| Compound | Case | Method | Result |
|---|---|---|---|
| AlN(10$\bar{1}$0) fully terminated with OH on the top Al atoms and H on the top N atoms, one per atom | recoil ejection of H from the surface, kick along the outward normal to the H atom, which has 1 H-O bond to the surface and is outermost, 0.93 nm² cell at 0 K, one trajectory after a recoil of 6.419 eV | r²SCAN molecular dynamics | rise of the H (at 1.61 fs) 0.53 Å; rise of the H (at 3.69 fs) 1.03 Å; rise of the H (at 7.36 fs) 1.51 Å; rise of the H (at 15.4 fs) 2.05 Å; rise of the H (at 23.04 fs) 2.50 Å; rise of the H (at 32.24 fs) 3.04 Å |
| Si(111) surface with every top-layer atom capped by a single H | recoil ejection of H from the surface, kick 25° from the outward normal at a random open azimuth to the H atom, which has 1 H-Si bond to the surface and is outermost, 1.15 nm² cell at 0 K, one trajectory after a recoil of 3.886 eV | r²SCAN molecular dynamics | rise of the H (at 2.46 fs) 0.56 Å; rise of the H (at 5.24 fs) 1.00 Å; rise of the H (at 10.72 fs) 1.54 Å; rise of the H (at 18.07 fs) 2.03 Å; rise of the H (at 27.63 fs) 2.55 Å |